BaMgAu2Al2 in P-3m1, (11-20) surface, 9.0 Å film / r²SCAN / surface energy γ: 0.9 J m⁻²
(100) monoclinic TiIrZn2 surface in #11, 9.9 Å film / SCAN+rVV10 (remark: doubtful: it includes the strain energy of another functional's geometry) / surface energy γ: 1.7 J m⁻²
(0001) hexagonal Fr2RbSb surface in #194, 12.0 Å film / r²SCAN / surface energy γ: 0.1 J m⁻²
(010) orthorhombic WInO4 surface in #65, 3.5 Å film / HSEsol (remark: doubtful: it includes the strain energy of another functional's geometry) / surface energy γ: 0.9 J m⁻²
(100) monoclinic CoNiInSb surface in #4, 14.6 Å film / MACE-MPA-0 (machine-learned potential) / surface energy γ: 0.5 J m⁻²
(10-10) hexagonal SrPtZn surface in #189, 6.3 Å film / r2SCAN+SOC / surface energy γ: 0.9 J m⁻²
(11-20) trigonal Nb3WCN3 surface in #156, 7.3 Å film / MACE-MPA-0 (machine-learned potential) / surface energy γ: 2.3 J m⁻²
Mg2Cd3S2Se3 in Cm, (010) surface, 4.2 Å film / r2SCAN+SOC (remark: doubtful: it includes the strain energy of another functional's geometry) / surface energy γ: 0.4 J m⁻²
(11-20) hexagonal ZrPtGe surface in #186, 6.4 Å film / PBEsol / surface energy γ: 2.1 J m⁻²
(10-10) hexagonal Y3PtAl3Si2 surface in #189, 5.9 Å film / PET-OMAD-S (machine-learned potential) / surface energy γ: 1.3 J m⁻²
MgSnO3 in R3c, (11-20) surface, 10.5 Å film / HSE06 / surface energy γ: 1.7 J m⁻²
RbKN4 in C2/m, (010) surface, 4.4 Å film / PBEsol / surface energy γ: 0.3 J m⁻²
(10-10) trigonal TiPd7Cu4 surface in #164, 7.4 Å film / r2SCAN+SOC (remark: doubtful: it includes the strain energy of another functional's geometry) / surface energy γ: 1.6 J m⁻²
(100) tetragonal Ti3Se surface in #82, 10.1 Å film / HSE06 (remark: doubtful: it includes the strain energy of another functional's geometry) / surface energy γ: 1.9 J m⁻²
(10-11) trigonal LaAl2C2 surface in #164, 5.5 Å film / r²SCAN / surface energy γ: 1.3 J m⁻²
(110) tetragonal AgZnTe2 surface in #122, 4.4 Å film / vdW-DF2 (remark: doubtful: it includes the strain energy of another functional's geometry) / surface energy γ: 0.2 J m⁻²
(110) cubic CrIrGa2 surface in #225, 10.7 Å film / r²SCAN (remark: doubtful: it includes the strain energy of another functional's geometry) / surface energy γ: 1.1 J m⁻²
TiTaW2 in Imm2, (010) surface, 9.0 Å film / WC (remark: doubtful: it includes the strain energy of another functional's geometry) / surface energy γ: 2.8 J m⁻²
(110) tetragonal Au4Al3 surface in #139, 9.8 Å film / SCAN+rVV10 (remark: doubtful: it includes the strain energy of another functional's geometry) / surface energy γ: 1.0 J m⁻²
Ti4NbRu5 in P4/mmm, (110) surface, 8.7 Å film / BLYP (remark: doubtful: it includes the strain energy of another functional's geometry) / surface energy γ: 1.9 J m⁻²
(001) tetragonal RbLiBr2 surface in #129, 9.6 Å film / PBEsol / surface energy γ: 0.1 J m⁻²
(100) tetragonal BeZn3Te4 surface in #121, 11.9 Å film / SevenNet-0+D3(BJ) (machine-learned potential) / surface energy γ: 0.9 J m⁻²
(010) monoclinic InAl2As3 surface in #9, 18.5 Å film / HSE06 / surface energy γ: 0.7 J m⁻²
CaTl2Br4 in C2/m, (100) surface, 18.3 Å film / r2SCAN+SOC (remark: doubtful: it includes the strain energy of another functional's geometry) / surface energy γ: 0.1 J m⁻²